DFT (PBEsol) gives an ultrathin sheet of Bi$_6$Te$_6$SeS$_2$ (remark: doubtful: the cell and its end members may not have kept one structure) a mixing energy relative to isostructural Bi$_2$Te$_2$Se and Bi$_2$Te$_2$S sheets of 2.348 meV/atom.